Computed values

Formula & System & Method & Remark & ¹¹⁵In NQCC (C_Q) [MHz] & Quadrupolar asymmetry parameter ηQ \\
\hline
a-InGaZnO4 (low density, 5.53 g/cc) & In atom (neighbours O at 2.11, 2.17, 2.18 and 2.27 Å; H at 1.81 Å; nearest metal Zn at 3.00 Å; 1.81 Å from the defect) at an O vacancy holding two H (charge 0; as two H on metals; the missing O was bonded to 4 In; nearest metals In at 2.1 Å, In at 2.3 Å, In at 2.3 Å, In at 2.5 Å and Zn at 3.5 Å) & DFT (r2SCAN) & such values missed their lab check, which had only other elements; a learned potential made the glass; the structure isn't a minimum in HSE06 & 107 & 0.79 \\